Simulation summary

Co2NbB4 [Immm]; DFT (r2SCAN); magnetic moment per atom: 0.00 μB per atom
Ni8Fe3 [C2/m]; DFT (r2SCAN); magnetic moment per atom: 1.31 μB per atom
SnZnGd [P6_3/mmc]; DFT (r2SCAN); magnetic moment per atom: 0.00 μB per atom
Ti6AuGa5 [Immm]; DFT (r2SCAN) (remark: the magnetic order is undecided); magnetic moment per atom: 0.00 μB per atom
AsTe [Fm-3m]; DFT (r2SCAN); magnetic moment per atom: 0.00 μB per atom
half-Heusler hafnium nickel tin [F-43m]; DFT (r2SCAN); magnetic moment per atom: 0.00 μB per atom
CrPtO4 [Cmmm]; DFT (r2SCAN); magnetic moment per atom: 0.33 μB per atom
CrVMoO7 [P-1]; hybrid DFT (HSE06); magnetic moment per atom: 0.00 μB per atom
NbMo [Pm-3m]; DFT (r2SCAN); magnetic moment per atom: 0.00 μB per atom
L11 PdAg [R-3m]; DFT (r2SCAN); magnetic moment per atom: 0.00 μB per atom
Nb2LiO5 [P-1]; DFT (r2SCAN); magnetic moment per atom: 0.00 μB per atom
Zr3InN2 [P6_3/mmc]; DFT (r2SCAN); magnetic moment per atom: 0.00 μB per atom
Zn4Pd4La3 [Immm]; DFT (r2SCAN); magnetic moment per atom: 0.00 μB per atom
GaZn2AgS4 [Pmn2_1]; DFT (r2SCAN); magnetic moment per atom: 0.00 μB per atom
Sn2InFe3 [P6/mmm]; r2SCAN+rVV10; magnetic moment per atom: 0.00 μB per atom
NiCo3 [P6_3/mmc]; DFT (r2SCAN); magnetic moment per atom: 1.51 μB per atom
ZrZnN2 [R-3m]; DFT (r2SCAN); magnetic moment per atom: 0.00 μB per atom
CuAg2AsSe4 [I-42m]; DFT (r2SCAN); magnetic moment per atom: 0.00 μB per atom
Cu4MgSc3 [R-3m]; DFT (r2SCAN); magnetic moment per atom: 0.00 μB per atom
IrZrAs [Pnma]; DFT (r2SCAN); magnetic moment per atom: 0.00 μB per atom
Cs2AgNbTe4 [Fddd]; r2SCAN+rVV10; magnetic moment per atom: 0.00 μB per atom
Tb2Rh3Ga5 [Ibam]; DFT (r2SCAN) (remark: 4f moments left out); magnetic moment per atom: 0.00 μB per atom
ZrLiGe [P4/nmm]; DFT (r2SCAN); magnetic moment per atom: 0.00 μB per atom
sodium telluride [Fm-3m]; DFT (r2SCAN); magnetic moment per atom: 0.00 μB per atom
CdAg2GeSe4 [I-4]; hybrid DFT (HSE06); magnetic moment per atom: 0.00 μB per atom
InCd2CuSe4 [I-42m]; DFT (r2SCAN); magnetic moment per atom: 0.00 μB per atom
FeNbB2 [Pnma]; DFT (r2SCAN); magnetic moment per atom: 0.00 μB per atom
AlTi2O5 [Cmc21]; r2SCAN+U; magnetic moment per atom: 0.00 μB per atom
bismuth antimonide [R3m]; r2SCAN+rVV10; magnetic moment per atom: 0.00 μB per atom
SnAl4O7 [Pmn2_1]; DFT (r2SCAN); magnetic moment per atom: 0.00 μB per atom
Fe2Mn13 [P-1]; DFT (r2SCAN); magnetic moment per atom: 0.00 μB per atom
ZrCa4N4 [P-1]; r2SCAN+rVV10; magnetic moment per atom: 0.00 μB per atom